Computed values

| crystal | symmetry | system | theory | result |
|---|---|---|---|---|
| CrMnCsF<sub>6</sub> | Imma | - | PBE | net magnetic moment 0.0 μB/atom |
| lanthanum chromium triantimonide (LaCrSb<sub>3</sub>) | Pbcm | - | PBE | density 7.12 g/cm³; energy above competing phases 30 meV/atom; cohesive energy 3.79 eV/atom; states at Fermi level 0.48 per eV per atom |
| EuAu2 | Imma | - | PBE | net magnetic moment 2.3 μB/atom |
| GaLuLa<sub>2</sub>O<sub>6</sub> | P2<sub>1</sub>/c | - | PBE | net magnetic moment 0.0 μB/atom |
| calcium sulphate (CaSO<sub>4</sub>) | I4<sub>1</sub>/a | - | r²SCAN+U | net magnetic moment 0.0 μB/atom |
| ZnBaLi<sub>2</sub>SbAs | C2/m | ISPIN = 1 | PBE | formation energy -0.7 eV/atom |
| RhAgRb<sub>2</sub>Cl<sub>6</sub> | Fm-3m | - | r²SCAN | net magnetic moment 0.0 μB/atom |
| SrZrN2 | I-42d | - | r²SCAN | formation energy -1.5 eV/atom |
| Ge4TeSe3 | Pm | - | r²SCAN+rVV10 | density 5.52 g/cm³; energy above competing phases 40 meV/atom; cohesive energy 3.52 eV/atom |
| MnAgCs<sub>2</sub>Cl<sub>6</sub> | Fm-3m | - | r²SCAN+U+rVV10 | density 4.05 g/cm³; energy above competing phases -2 meV/atom; states at Fermi level 0.12 per eV per atom |
| ordered Rb0.75Li0.25BeAs | No. 8 | - | r²SCAN+rVV10 | formation energy -0.5 eV/atom |
| Tl<sub>3</sub>SeF | R-3 | - | vdW-DF-cx | volume 29 Å³/atom |
| Mg<sub>7</sub>Si<sub>3</sub>Te | R3m | - | r²SCAN | computed band gap 0.4 eV |
| TaCuRb<sub>2</sub>S<sub>4</sub> | C2 | - | r²SCAN | electronic permittivity by r2SCAN 4.03 |
| ThRhBi | F-43m | - | r²SCAN+rVV10 | computed band gap 0.8 eV |
| Cs<sub>3</sub>Sb<sub>2</sub>I<sub>6</sub>Cl<sub>3</sub> | C2/c | - | HSEsol | computed least direct gap 2.26 eV; density 4.45 g/cm³; energy above competing phases 12 meV/atom |